Calculated properties

crystal	space group	system	theory	result
MgZnSn2O6	Pm	+1.5% uniaxial strain along [010]	rigid-ion Morse (force field)	energy relative to the unstrained cell 0.797 meV/atom; uniaxial stress, positive in tension 1.489 GPa
ordered Mg0.5Zn0.5O	No. 38	-	GGA-PBE	lattice constant a 4.296 Å; lattice constant b 4.297 Å; lattice constant c 12.88 Å; density 5.098 g/cm³; mean distance to the nearest neighbour 2.133 Å
TaNbW2As8	No. 8	-	r²SCAN	shortest distance from As to its first shell of neighbours 2.450 Å; longest distance from As to its first shell of neighbours 3.024 Å
TiSn2S6	P-3m1	-1.2% biaxial strain in the (0001) plane	PBE+D3(BJ)	theoretical smallest direct gap 0.594 eV